substitutional Gd on the Hf site with a paired O vacancy at the 180° domain boundary on the (100) plane in polar Pca2₁ HfO2, tetragonal mode flipped across the wall, polar layers aligned, charge state +1, fractional positions (0, 0, 0) and (0.25, -0.25, 0.25) in the non-polar parent cell, O site of coordination 3, 1 defect per 51 Å² of wall / r2SCAN+rVV10 / distance from Gd to its nearest bonded neighbour at the lowest-energy domain-wall site: 2.16 Å / Gd Bader charge at the energetically favored wall site: 2.19 e / shortest gadolinium bond in the energetically preferred domain: 2.13 Å / QTAIM (Bader) net charge of Gd in its favored domain: 2.17 e